Simulation summary

diamond-cubic Ge (Fd3̄m), Cr at a substitutional site, charge state -1, 3 unpaired electrons; HSE06 (remark: from a small supercell, whose images affect the defect strongly); minimum chromium–germanium separation r_min 2.46 Å; radial force constant of the shortest Cr–Ge pair 7.6 eV/Å²; Cr–Ge distance (2nd to 4th nearest Ge atoms) 2.46 Å; k_stretch(Cr–Ge) for the 2nd–4th closest Ge atoms to Cr 6.6 eV/Å²